{"compound": "ordered Zr₀.₂₅Ti₀.₇₅Pd₃", "space_group": "P4/mmm", "system": "neutral vacant Pd site (Va(Pd)) (site 2 of 5), 32-atom supercell", "method": "HSE06", "N(E) within ~0.4 eV of EF [states/eV per atom]": 0.530}
{"compound": "ordered PdAl₀.₈₇₅Ga₀.₁₂₅", "space_group": "Cmmm", "system": "middle pair", "method": "HSE06", "remark": "doubtful: it includes the strain energy of another functional's geometry", "E(pair) − E(isolated defects) [eV]": 0.000}
{"compound": "Ba2Sr2Au4AsP3", "space_group": "C2", "method": "PET-MAD-S 1.6 (machine-learned potential)", "G_VRH [GPa]": 31.92, "Hill-averaged Young's modulus [GPa]": 81.86, "highest zone-center phonon frequency of the computed cell [cm^-1]": 347.2, "ΔE_mix vs. I4̄m2 BaSrAu₂P₂ and I4̄m2 BaSrAu₂As₂ [meV/atom]": 3.492, "polycrystalline Poisson's ratio ν (Hill average)": 0.282, "speed of sound (longitudinal, polycrystalline) [km s⁻¹]": 3.677}
{"compound": "C1 N4 Si3", "space_group": "Pm", "method": "RPA@r²SCAN", "formation enthalpy [eV/atom]": -0.4}
{"compound": "Bi1 In2 Ni2", "space_group": "P3m1", "system": "(112̄0)-oriented surface, d_slab = 6.6 Å", "method": "PBEsol", "E_surf [J/m^2]": 0.8}
{"compound": "ordered Sn₀.₁₈₇₅Si₀.₈₁₂₅", "space_group": "Pm", "system": "P incorporated on the Si sublattice (P(Si)) (site 4 of 13), site fraction 1/26", "method": "HSE06", "theoretical electronic gap between occupied and empty levels [eV]": 0.000}
{"compound": "Ba1 Pt3", "space_group": "R3̄m", "system": "(112̄0)-oriented surface, d_slab = 6.8 Å", "method": "HSE06", "theoretical VBM–CBM gap [eV]": 0.0}
{"compound": "Al1 Mn1", "space_group": "Pm3̄m", "system": "Mg incorporated on the Mn sublattice (Mg(Mn)), site fraction 1/16", "method": "r²SCAN+rVV10", "N(E) within ~0.4 eV of EF [states/eV per atom]": 0.490, "spin polarisation of the electronic states near the Fermi level [%]": -39.14, "largest on-site spin moment [Bohr magnetons]": 3.409}
{"compound": "MAX-phase Ti₂GaC", "system": "In incorporated on the Ti sublattice (In(Ti)), site fraction 1/16", "method": "MS1", "N(E) within ~0.4 eV of EF [states/eV per atom]": 0.347}
{"compound": "N3 Zr4", "space_group": "I4/mmm", "system": "neutral O interstitial (Oᵢ), 35-atom simulation cell, N-rich chemical potentials", "method": "OFR2", "remark": "doubtful: it includes the strain energy of another functional's geometry", "E_form [eV]": -5.2}
{"compound": "Co1 Fe5", "space_group": "P3̄m1", "system": "(112̄0)-oriented surface, d_slab = 7.9 Å", "method": "HSE06", "remark": "doubtful: it includes the strain energy of another functional's geometry", "E_surf [J/m^2]": 2.2}
{"compound": "Pt1 Ru1 Ta2", "space_group": "I4/mmm", "system": "(100)-oriented surface, d_slab = 4.0 Å", "method": "MS0", "N(E) within ~0.2 eV of EF [states/eV per atom]": 1.104}
{"compound": "Nb2IrRh", "space_group": "P4/mmm", "method": "HSE06", "N(E) within ~0.4 eV of EF [states/eV per atom]": 0.660}
{"compound": "Ba1 Co3 Ni1 O8", "space_group": "R3̄m", "system": "Rh incorporated on the Ni sublattice (Rh(Ni)), site fraction 1/4", "method": "HISS", "theoretical largest energy gap near the Fermi level [eV]": 0.858, "total spin magnetic moment of the cell [Bohr magnetons]": 5, "largest on-site spin moment [Bohr magnetons]": 0.719}
{"compound": "ordered Hf₀.₅Ti₀.₅Nb₂Ga₃", "space_group": "C2/m", "method": "MACE-MPA-0 (machine-learned potential)", "transverse wave speed cT in a polycrystalline solid [km s⁻¹]": 2.534, "elastic Debye temperature θD [K]": 331.1}
{"compound": "Al3 Ru2 Zn1", "space_group": "P4/mmm", "method": "PET-MAD-S 1.6 (machine-learned potential)", "G_VRH [GPa]": 97.59, "Hill-averaged Young's modulus [GPa]": 241.7, "elastic stiffness coefficient c11 [GPa]": 259.2, "elastic stiffness coefficient c12 [GPa]": 115.3, "elastic stiffness coefficient c13 [GPa]": 91.43, "elastic stiffness coefficient c33 [GPa]": 269.8}
{"compound": "C3 N4 Zr8", "space_group": "C2/m", "system": "neutral vacant Zr site (Va(Zr)) (next to 3 C and 3 N), 30-atom supercell, referenced to the pure elements", "method": "LDA", "remark": "doubtful: it includes the strain energy of another functional's geometry", "E_form [eV]": 7.3}
{"compound": "Ca3 Pt4 Y1", "space_group": "I4/mmm", "system": "neutral Y on the Ca site (Y(Ca)) (8-fold site), 32-atom supercell, referenced to the pure elements", "method": "HSE06", "remark": "doubtful: it includes the strain energy of another functional's geometry", "E_form [eV]": -1.2}
{"compound": "Os1 Si2", "space_group": "Cmce", "system": "Ru incorporated on the Os sublattice (Ru(Os)) (site 2 of 2), site fraction 1/8", "method": "BEEF-vdW", "remark": "doubtful: it includes the strain energy of another functional's geometry", "energy of substitution [eV]": -0.2}
{"compound": "Ag4 Cu1", "space_group": "C2/c", "system": "(001)-oriented surface, d_slab = 9.2 Å", "method": "PBEsol", "N(E) within ~0.2 eV of EF [states/eV per atom]": 0.314}
{"compound": "Ge1 La1 Zr1", "space_group": "P4/nmm", "system": "neutral vacant Ge site (Va(Ge)), 24-atom supercell, referenced to the pure elements", "method": "MACE-MPA-0 (machine-learned potential)", "E_form [eV]": 3.1}
{"compound": "GaAl3As4", "space_group": "I-42m", "system": "neutral As vacancy, 32-atom cell", "method": "r2SCAN", "theoretical electronic gap between occupied and empty levels [eV]": 0.000}
{"compound": "Cd5 Pb1 Se6", "space_group": "R3", "method": "CAM-B3LYP", "theoretical largest energy gap near the Fermi level [eV]": 3.759, "theoretical electronic gap between occupied and empty levels [eV]": 3.759}
{"compound": "HfTa4Si3", "space_group": "I4/mcm", "system": "(101) surface, 4.5 Å film", "method": "r2SCAN", "⟨dNN⟩ [angstrom]": 2.604, "slab thickness between the outermost nuclei [angstrom]": 2.811, "shortest interatomic distance [angstrom]": 2.543}
{"compound": "Cd3 Cs1 Li1 O4", "space_group": "Cm", "system": "(010)-oriented surface, d_slab = 7.5 Å", "method": "TM", "VBM depth below vacuum [eV]": 4.6}
{"compound": "Ga1 I4 Y1", "space_group": "C2/m", "method": "LDA", "theoretical VBM–CBM gap [eV]": 1.1}
{"compound": "NaSrBO3", "space_group": "C2/m", "method": "PBEsol", "highest zone-center phonon frequency of the computed cell [cm^-1]": 1253}
{"compound": "ordered CdSe₀.₆Te₀.₄", "space_group": "R3m", "method": "HSE06", "average volume per atom [Å³ per atom]": 31}
{"compound": "In1 N3 Sc1 Y1", "space_group": "Pmmn", "system": "Ge incorporated on the In sublattice (Ge(In)), site fraction 1/8", "method": "MACE-MPA-0 (machine-learned potential)", "energy of substitution [eV]": 0.8}
{"compound": "TiTaW4", "space_group": "Cmmm", "system": "Sc substituting for Ti, 1 in 6", "method": "r2SCAN", "length of lattice vector a [angstrom]": 4.494, "unit-cell parameter b [angstrom]": 9.687, "c-axis lattice parameter [angstrom]": 4.495, "mean dopant-site bond length (CN = 8) [angstrom]": 2.833, "ΔV_atom/V_atom [%]": 0.651}
{"compound": "BaMgPdAl", "space_group": "R3m", "system": "Ga substituting for Al, 1 in 8", "method": "PET-OMAD-S (machine-learned potential)", "energy of substitution [eV]": -0.3}
{"compound": "Ca1 Cu3 La2", "space_group": "P4/mmm", "method": "LDA", "N(E) within ~0.2 eV of EF [states/eV per atom]": 0.902}